Simulation summary

## niobium diselenide (No. 194)
r2SCAN+rVV10 results
formation enthalpy: -0.99 eV/atom

## AlFeIr3Li (No. 156)
r2SCAN results
magnetization M: 0.00 μB/atom

## Ru3Y5(0001) slab (No. 193)
RPBE results
remark: on (0001), C next to Ru and Y, H to Ru
RPBE activation energy for CH4 dissociation from the gas phase: 0.66 eV
RPBE transition-state energy for CH4 dissociation: 0.66 eV

## Y7Zr8N16 (R-3m)
PBEsol results
volume: 12.9 Å^3/atom

## As4GeH2La6O2 (No. 166), spin-paired calculation
r2SCAN+D4 results
mass density: 5.41 g cm⁻³
electronic DOS g(EF): 0.235 per eV per atom

## CaCu15LaO64Sr39 (No. 1)
r2SCAN+U results
volume: 14.3 Å^3/atom

## RbBa2Pt8 (Cm)
r2SCAN results
formation enthalpy: -0.54 eV/atom

## CoPRuSi(011) slab (No. 31), spin-paired calculation
r2SCAN results
E_surf: 2.08 J/m2